Simulation summary

HSE06@PBE gives K₃SiCl₇ (P4/mbm, no. 127) a theoretical band gap Eg of 4.8 eV.

rev-vdW-DF2 gives TiBr2Cl (Amm2) (remark: doubtful: the gap is so narrow that the bands may be crossed or inverted) a theoretical band gap Eg of 0.1 eV.

mBEEF gives Ag₂RaSiSe₄ (I222, no. 23) a theoretical band gap Eg of 1.1 eV.

r2SCAN+rVV10 predicts that Nb2Se (P4/nmm) (+2% biaxial strain in the (001) plane) has a theoretical band gap Eg of 0.0 eV.

HLE17 gives AlAgGeO₄ (I4̄, no. 82) (-1.2% biaxial strain in the (001) plane) a theoretical band gap Eg of 1.6 eV.

LDA predicts that Au₂AsPSe₈ (P4̄, no. 81) has a theoretical band gap Eg of 0.0 eV.

r2SCANh predicts that AuAgRb₈Br₆ (Immm, no. 71) has a theoretical band gap Eg of 3.0 eV.

vdW-DF2 gives Ni₂HfSi₂ (I4/mmm, no. 139) (+0.75% uniaxial strain along [100]) a theoretical band gap Eg of 0.0 eV.

rVV10 predicts that MoWNbS₆ (P3m1, no. 156) (+3% uniaxial strain along [11-20]) has a theoretical band gap Eg of 0.0 eV.

LDA gives NbOF₂ (P4/mmm, no. 123) a theoretical band gap Eg of 0.0 eV.

HSE06 predicts that Ti₃Cu₂O₈ (C2/m, no. 12) has a theoretical band gap Eg of 3.1 eV.

HSE06 gives GaNaCl₃Br (Cm, no. 8) (Cm order with 44% unlike pairs) a theoretical band gap Eg of 5.2 eV.

rMS-RPBEl predicts that Al₄CdSe₇ (C2/c, no. 15) has a theoretical band gap Eg of 1.3 eV.

DD-RSH-CAM predicts that C₁₈Br₆ (Fdd2, no. 43) has a theoretical band gap Eg of 2.6 eV.

ωB97X predicts that C₆H₁₀O₆ (C2, no. 5) has a theoretical band gap Eg of 11.6 eV.

N12 predicts that IrFeV₄Ta₂ (Pm, no. 6) has a theoretical band gap Eg of 0.0 eV.

DD-PBE0 gives C₄F₆ (R3̄m, no. 166) a theoretical band gap Eg of 11.0 eV.

HSE06 predicts that HfSn₂F₈ (C2/m, no. 12) (+1.5% biaxial strain in the (001) plane) has a theoretical band gap Eg of 5.2 eV.

HSE06 gives In₂YKCl₆ (R3, no. 146) (R3 order with 40% unlike pairs) (remark: doubtful: it relaxed to a cell whose proportions differ from the given one's by over 8%) a theoretical band gap Eg of 4.4 eV.

HSE06 predicts that LaYSbBi (R3m) (-2% uniaxial strain along [11-20]) has a theoretical band gap Eg of 0.0 eV.

HSE06 predicts that Ag₂CaSrF₈ (I422, no. 97) (remark: doubtful: a missing or small moment may come from starting with too little spin, or none) has a theoretical band gap Eg of 0.0 eV.

HISS predicts that Al₂Ir₂FeMnNb₂ (P4̄m2, no. 115) (remark: doubtful: the cells may be in different spin or electronic states, so their differences needn't come from the stated change) has a theoretical band gap Eg of 0.0 eV.

optB88-vdW gives CaPdSi2Ge (I4mm) (on the lattice of CaPdGa2Ge) a theoretical band gap Eg of 0.0 eV.

HISS gives AlFeLa₂O₆ (P4/mmm, no. 123) a theoretical band gap Eg of 3.4 eV.

As measured, unstrained GeSe2 (amorphous) has an optical gap of 2.2 eV (optical absorption). HSE06 predicts that GeSe₂ (Fdd2, no. 43) (+2.4% biaxial strain in the (100) plane, other dimensions held) has a theoretical band gap Eg of 2.6 eV.

rVV10 predicts that C₉H₇N₅ (P1̄, no. 2) (at 1.5 GPa) has a theoretical band gap Eg of 3.4 eV.

In experiments on NbLa3O7 (phase not stated), the band gap is 3.9 eV (powder). r²SCAN predicts that NbLa₃O₇ (Cmcm, no. 63) has a theoretical band gap Eg of 3.3 eV.

PBEsol+DMFT predicts that Ga₂Co₅Fe (I4/mmm, no. 139) (-1% uniaxial strain along [100]) has a theoretical band gap Eg of 0.0 eV.

r²SCAN gives HgRb₂F₆ (Fm3̄m, no. 225) a theoretical band gap Eg of 0.0 eV.

AK13 predicts that Pb₃MgSe₂Te₂ (R3m, no. 160) (-3% biaxial strain in the (10-10) plane, other dimensions held) has a theoretical band gap Eg of 1.2 eV.

HSE06 predicts that Zn2SbTi3O8 (R-3m) (+2% biaxial strain in the (10-10) plane, other dimensions held) has a theoretical band gap Eg of 0.0 eV.

rVV10 gives C₂H₆Hg (P2₁/c, no. 14) (at 2 GPa) a theoretical band gap Eg of 3.9 eV.